DFT results

AlPdPtMg(110) surface [F-43m], slab thickness = 17.4 Å by GGA-PBEsol => calculated VBM–CBM gap 0.0 eV
Ni2Co3Ru2(010) surface [Cm], slab thickness = 3.6 Å by PBEsol+DMFT => calculated VBM–CBM gap 0.0 eV